In7P6Sb (R3m, no. 160) | DFT (PBEsol) | cell volume per atom 26.6 Å³ per atom
AuInS2 (P42/m) | DFT (r2SCAN) | elastic stiffness coefficient c33 61.46 GPa | elastic stiffness coefficient c44 3.79 GPa | polycrystalline Poisson's ratio ν (Hill average) 0.260 | isotropic aggregate V_P 1.862 km s⁻¹ | S-wave velocity of the polycrystalline material 1.061 km s⁻¹ | Debye temperature derived from elastic moduli 113.1 K
InNiIrMg (F-43m, no. 216) | DFT (PBEsol) | frequency of the lowest Γ-point optical mode (negative values denote imaginary frequencies) 132.6 1/cm
SnY2C (P6_3/mmc, no. 194), [11-20] axis strained uniaxially by -1.2% | hybrid DFT (HSE06) | cell volume per atom 22.2 Å³ per atom